Calculated properties

- CH3CH2OH adsorbed on Ir(111) with an F precoverage of 11.6 nm⁻², supercell area of 1.03 nm²: rev-vdW-DF2 shortest bond from adsorbate O to surface Ir 2.10 Å, longest C-H bond length within the adsorbate 1.14 Å, C-C bond length within the adsorbate 1.50 Å, C-O bond length within the adsorbate 1.46 Å, O-H bond length within the adsorbate 1.01 Å